Calculated properties

Compound, Space group, System, Functional, Remark, Result, expt.
tetragonal Br3ClF2Rb2, #107, "gap: HSE06, wavelength: 589, thickness: 500", "r2SCAN with independent particles and HSE06's gap, where absorption reaches 1 per μm", "by direct transitions alone, 1.37 eV above the indirect gap", photon energy at which absorption reaches 1 per μm 4.48 eV, -
CaGe2, I41/amd, -, DFT (r2SCAN), -, formation energy -0.43 eV per atom, -
Hg(SCN)2, C2/m, -, DFT (r2SCAN), -, calculated least direct gap 2.79 eV, -
Li4Zn3BeN4, P-43m, -, the Wannier-Mott model (on r2SCAN's masses and permittivity), -, radius of the exciton by the Wannier-Mott model 17.0 Å; binding energy of the exciton by the Wannier-Mott model 0.075 eV, -
triclinic O13Rb2W4, #1, -, DFT (r2SCAN), -, static dielectric constant 27.5, -
orthorhombic BC3Ta4, #63, -, DFT-PBEsol, -, magnetic moment 0.00 μB per atom, -
orthorhombic LiORb, #64, -, DFT (r2SCAN), -, magnetic moment 0.00 μB per atom, -
tetragonal Al2CuNiSi2, #115, -, DFT-PBEsol, -, phonon-limited resistivity at 300 K along the best direction 5.42 μΩ cm; ratio of the highest to the lowest resistivity by direction 1.04; phonon-limited resistivity at 77 K by Ziman's formula 0.47 μΩ cm; rise of the phonon-limited resistivity with temperature at 300 K 0.41 % per K; Drude lifetime of the electrons at 300 K 24.7 fs; plasma energy in PBEsol 6.01 eV, -
ScZrN2, P4/mmm, -, DFT (r2SCAN), -, phonon-limited resistivity at 300 K 10.7 μΩ cm, -
LaVO4, P21/c, -, r2SCAN+rVV10, -, formation energy -3.32 eV per atom, -
orthorhombic BaCaGe, #62, -, DFT (r2SCAN), -, "electronic permittivity 14.26; lowest optical vibration at Γ 50 cm⁻¹; highest vibration at Γ, with the longitudinal shift 193 cm⁻¹", -
orthorhombic GeSbZr, #62, -, "r2SCAN, for the best-conducting or the mean polarisation", -, energy of the lowest plasmon for the best-conducting or the mean polarisation 17.23 eV, -
monoclinic C4O4Pb, #12, -, DFT (r2SCAN), -, formation energy -0.66 eV per atom, -
orthorhombic Hg4O, #51, -, "r2SCAN+rVV10, from the optical spectrum", -, plasma energy of the free electrons 1.93 eV, -
CaAlSi, P63/mmc, -, isotropic Eliashberg theory in r2SCAN, -, superconducting temperature by isotropic Eliashberg theory 3.4 K, CaAlSi (phase not stated): superconducting temperature = 8 K
tetragonal KSeTe, #122, -, DFT (r2SCAN), -, density 3.73 g/cm³; energy above competing phases 19 meV/atom; cohesive energy 2.67 eV/atom, -
monoclinic KS2Sb, #15, -, DFT-PBE, -, density 2.99 g/cm³; energy above competing phases -38 meV/atom; cohesive energy 3.18 eV/atom, "density = 3.26 g/cm³ (monoclinic, X-ray density)"
orthorhombic Cl3InSn, #63, -, r2SCAN+rVV10, -, density 3.91 g/cm³; energy above competing phases 75 meV/atom; cohesive energy 3.10 eV/atom, -
Th2In, I4/mcm, -, DFT (r2SCAN), -, root-mean-square Fermi velocity 4.15 10⁵ m/s, -
tetragonal Au4Zr, #87, element: Au, "PBEsol, harmonic", -, "lowest optical phonon at Γ (negative if imaginary) by PBEsol 81 cm⁻¹; highest phonon at Γ without the LO shift by PBEsol 176 cm⁻¹; lowest phonon among the waves that double the cell (negative if imaginary) by PBEsol 44 cm⁻¹; most imaginary phonon (negative, or 0 if there is none) by PBEsol 0 cm⁻¹; top of the phonon spectrum by PBEsol 193 cm⁻¹; mean phonon frequency by PBEsol 108 cm⁻¹", -
hexagonal Hf3NiTe2Zr3, #189, pair: Hf Zr, "a learned potential, in random cells that it relaxed and DFT didn't", -, ordering energy by a learned potential 42 meV per atom, -
tetragonal Cl6Cs2CuTi, #139, -, hybrid DFT (HSE06), -, formation energy -1.77 eV per atom, -
orthorhombic Cl5Sb, #59, -, rev-vdW-DF2, -, formation energy -0.76 eV per atom, -
orthorhombic I2Pt, #62, -, r2SCAN+rVV10, -, "electron mass in the lightest direction 0.31 mₑ; electron mass in the heaviest direction 7.35 mₑ; density-of-states mass of the electrons 4.62 mₑ; electrons' distance to the next band at their edge 0.13 eV; electrons' least distance to the next band, among the states near their edge 0.00 eV; hole mass in the lightest direction 0.74 mₑ", -
orthorhombic Cs2S2Se3, #19, -, hybrid DFT (HSE06), -, calculated least direct gap 1.36 eV, -
tetragonal F3Zr, #85, -, DFT (r2SCAN), -, calculated band gap 0.84 eV, -
cubic H3Ti4, #220, -, DFT (r2SCAN), -, density 4.17 g/cm³; energy above competing phases 60 meV/atom; cohesive energy 3.97 eV/atom; states at Fermi level 0.66 per eV per atom, -
orthorhombic Ge3Tc2Zr3, #63, -, DFT (r2SCAN), -, magnetic moment 0.00 μB per atom, -
Zr2CoIrBi2, P-4m2, -, r2SCAN+rVV10, -, electron effective mass 1.38 electron masses, -
rhombohedral BiNaPo2, #166, -, DFT (r2SCAN), -, volume 35.5 Å³ per atom, -
α-H2Mg, -, -, hybrid DFT (HSE06), -, magnetic moment 0.00 μB per atom, -
CaPd3Si2, P6/mmm, "wavelength: 633, thickness: 10", "PBEsol, from the optical spectrum", -, plasma energy of the free electrons 5.35 eV, -